Calculated properties

Hf2Ta2Cu2Ge2Si4SeS (P4/nmm) by DFT (r2SCAN) → computed electronic band gap 0.00 eV